[r²SCAN+rVV10] CuSBr in P-3m1: S quadrupolar coupling constant CQ (absolute value) = 25.3 MHz, highest S NQR frequency = 12.6 MHz, EFG tensor eigenvalue Vzz for Br = -5.36 ×10²¹ V/m², EFG asymmetry (Br) = 0.05, Br quadrupolar coupling constant CQ (absolute value) = 40.0 MHz, highest Br NQR frequency = 20.0 MHz
[r2SCAN meta-GGA] CaInF6 in Fm-3m, cubic: site-projected magnetic moment of F = 0.17 μB
[r²SCAN+rVV10] ordered Cs2Rb0.5K0.5Sb in P-6m2, hexagonal: ΔHf = -0.56 eV/atom
[r2SCAN meta-GGA] K4InO3 in P-1: energy separation ΔE to the next valence band = 0.85 eV
[HSE06 hybrid DFT] ordered Cs0.2K0.8I in Immm, orthorhombic: calculated band gap = 4.94 eV
[r2SCAN meta-GGA] Ag4Zn5Sn in Immm, orthorhombic: imaginary dielectric function ε2 (interband only) at 0.5 eV = 66, imaginary dielectric function ε2 (interband only) at 0.75 eV = 56, imaginary dielectric function ε2 (interband only) at 1 eV = 46, imaginary dielectric function ε2 (interband only) at 1.25 eV = 29, imaginary dielectric function ε2 (interband only) at 1.5 eV = 19, imaginary dielectric function ε2 (interband only) at 2 eV = 11
[r²SCAN+rVV10] UZrSe4 in C2/m, monoclinic: EFG tensor eigenvalue Vzz for Zr = -2.77 ×10²¹ V/m², EFG asymmetry (Zr) = 0.51, Zr quadrupolar coupling constant CQ (absolute value) = 11.8 MHz, highest Zr NQR frequency = 3.38 MHz
[r²SCAN+U] ZnCoP2O7 in P-1, triclinic: elastic stiffness constant C11 = 224 GPa, elastic stiffness constant C12 = 84.7 GPa, elastic stiffness constant C13 = 27.2 GPa, elastic stiffness constant C22 = 218 GPa, elastic stiffness constant C23 = 41.3 GPa, elastic stiffness constant C33 = 95.1 GPa
[HSE06 hybrid DFT] Sn2P5O15 in Pc: calculated lowest direct bandgap = 1.78 eV, calculated band gap with SOC = 1.78 eV
[r2SCAN meta-GGA] Y3Ni3Zn8 in Immm, orthorhombic: reflectivity for light of wavelength 450 nm = 55 %, reflectivity for light of wavelength 550 nm = 61 %, reflectivity for light of wavelength 633 nm = 66 %, reflectivity for light of wavelength 650 nm = 66 %
[r2SCAN meta-GGA] ThRh2B2C in I4/mmm: imaginary dielectric function ε2 (interband only) at 3 eV = 12, imaginary dielectric function ε2 (interband only) at 5 eV = 7.0
[r²SCAN+rVV10 shifted to the HSE06 gap] C18H10ClN3O3 in P-1, triclinic: refractive index in the long-wavelength limit = 1.78, high-frequency dielectric constant = 3.17, RI at 589 nm = 1.83, double refraction at long wavelengths = 0.340, birefringence (λ = 589 nm) = 0.384, reciprocal dispersive power = 23
[r2SCAN meta-GGA] MnPt2 in Cmcm, orthorhombic: mean atomic volume = 15.0 Å3/atom
[r2SCAN meta-GGA] Ba3Bi2O7 in I4/mmm: elastic stiffness constant C11 = 190 GPa, elastic stiffness constant C12 = 53.3 GPa, elastic stiffness constant C13 = 64.7 GPa, elastic stiffness constant C33 = 194 GPa, elastic stiffness constant C44 = 44.5 GPa, elastic stiffness constant C66 = 44.2 GPa
[r2SCAN meta-GGA] MnCu4Au in Pmmm, orthorhombic: ΔHf = -0.02 eV/atom
[r2SCAN meta-GGA] La2Ag6Al9 in P6/mmm, hexagonal: EFG tensor eigenvalue Vzz for La = 6.87 ×10²¹ V/m², EFG asymmetry (La) = 0.00, La quadrupolar coupling constant CQ (absolute value) = 34.2 MHz, highest La NQR frequency = 7.33 MHz
[GW (G₀W₀@r²SCAN)] BaCaMgSbAs in Cmc2_1, orthorhombic: calculated band gap = 1.52 eV
[r²SCAN shifted to the HSE06 gap] Eu2(SO4)3 in R-3c: energy at which direct absorption first reaches 1 per micrometre = 3.08 eV, calculated energy difference ΔE (absorption onset minus band gap) = 0.00 eV, energy at which direct absorption first reaches 10 per micrometre = 3.17 eV, α_dir(589 nm) = 0.00 per μm, ideal solar cell efficiency for a 0.5 μm thick absorber with direct absorption only = 3.7 %
[r2SCAN meta-GGA] ordered Na0.25Li0.75VO3 in C2, monoclinic: energy separation ΔE to the next valence band = 0.10 eV
[r2SCAN meta-GGA] Ag2BiF6 in Pmn2_1, orthorhombic: DOS at the Fermi level = 0.24 per eV per atom
[r²SCAN+rVV10] C5H5Br2N3 in Pbcn, orthorhombic: energy separation ΔE to the next valence band = 0.00 eV
[r2SCAN meta-GGA] Li2Ba3V2O7Cl4 in C2/m, monoclinic: Pugh ratio (K/G) = 2.22, longitudinal sound velocity = 4.56 km/s, transverse sound velocity = 2.42 km/s, Debye-averaged speed of sound = 2.71 km/s, θD = 304 K, minimum lattice contribution to the thermal conductivity = 0.74 W/m-K
[r2SCAN meta-GGA] La3RuPt2 in P4/mmm, tetragonal, 99Ru Mössbauer resonance: Ru IS vs. Ru metal = -0.05 mm/s, signed quadrupole coupling constant (QCC) of Ru = 0.12 mm/s, EFG tensor eigenvalue Vzz for Ru = 1.49 ×10²¹ V/m², EFG asymmetry (Ru) = 0.00
[r2SCAN meta-GGA] BaY3F11 in P-1, triclinic: NN Y–F separation = 2.22 angstrom, NN Ba–F separation = 2.59 angstrom
[r²SCAN+U] In3MoO7 in P2_1, monoclinic: onset of opposite-spin states below the top of the valence band = 0.97 eV, fully spin-polarised energy range at the bottom of the conduction band = 0.34 eV
[r2SCAN meta-GGA] Y2Pt4CuP3 in P-4m2, tetragonal: DOS at the Fermi level = 0.44 per eV per atom
[r2SCAN meta-GGA] Li2Pd3Ge in P-3m1, trigonal: width of the hyperbolic region = 0.00 eV, average imaginary part of the interband relative permittivity (800–2500 nm) = 37
[r2SCAN meta-GGA] MgNiB4 in Cmmm, orthorhombic: average imaginary part of the interband relative permittivity (800–2500 nm) = 13
[r²SCAN+SOC] AgBCl4 in P-42c, tetragonal: valence-band spin splitting Δv = 0.00 meV, conduction-band spin splitting Δc = 0.00 meV
[r²SCAN+SOC] Ag2Cd3P10 in R3m, rhombohedral: valence-band spin splitting Δv = 22 meV, conduction-band spin splitting Δc = 0.00 meV
[r2SCAN meta-GGA] Mg4Ir7Si6 in Im-3m, cubic: imaginary dielectric function ε2 (interband only) at 3 eV = 15, imaginary dielectric function ε2 (interband only) at 5 eV = 8.6
[r2SCAN meta-GGA] ordered Hf0.5Ti0.5Rh in P4/mmm, tetragonal: ΔHf = -0.81 eV/atom